DFT results

GGA-PBE predicts that a copper-on-zinc substitution ($\mathrm{Cu_{Zn}}$) (site 2 of 3) in Cd$_{2}$MgO$_{6}$Zn$_{3}$ (P3m1) (1 in every 9 substituted) has a lattice parameter a of 3.390 Å, a c of 16.64 Å, a ⟨d$_{NN}$⟩ (dopant site, 4-fold coordination) of 2.027 Å and a relative change in volume per atom of -0.123 %.